DFT results

According to r2SCAN+rVV10, Pd4RhY5 (space group P4/mmm) has a formation enthalpy of -0.90 eV per atom.
According to r2SCAN+rVV10, Al4Cu2Fe (space group I4/mmm) (remark: doubtful: it includes the strain energy of another functional's geometry) has a formation enthalpy of -0.17 eV per atom.
According to LDA, Cs4Sn2BrCl3I4 (space group C2/m) has a formation enthalpy of -1.77 eV per atom.
At the LDA level, Al2NbTa2 (space group P4/mbm) (remark: doubtful: it includes the strain energy of another functional's geometry) shows a formation enthalpy of -0.18 eV per atom.
At the PET-OMat-S (machine-learned potential) level, La3Pt3Ni (space group Imm2) shows a formation enthalpy of -0.98 eV per atom.
At the r²SCAN level, Al4FeMn8V3 (space group Pm-3m) (remark: doubtful) shows a formation enthalpy of -0.32 eV per atom.
At the PBEsol level, Ba2CaO6Ru (space group Fm-3m) (remark: not the ground state) shows a formation enthalpy of -2.29 eV per atom.
According to MACE-MPA-0 (machine-learned potential), CuSc3 (space group Pnma) has a formation enthalpy of -0.12 eV per atom.